DFT results

HISS predicts that La-site Si (SiLa) in hexagonal lanthana (total magnetization (μB): 1 for q = 0, 0 for q = -1, metastable minimum for q = -1) (remark: one charge is never the lowest (negative U); depends on the cell's size) has a generalized coordinate change ΔQ, charge states 0/-1 of 2.40 amu^½ Å and a largest atomic displacement between the 0 and -1 charge states of 0.08 Å.
DFT-r2SCAN predicts that Ag on Si's site in zinc-blende SiGe (F-43m) (an ordered alloy, net spin 2 μB at charge -1 and 1 μB at charge -2) (remark: the spin is unsure) has a generalized coordinate change ΔQ, charge states -1/-2 of 1.83 amu^½ Å and a largest atomic displacement between the -1 and -2 charge states of 0.08 Å.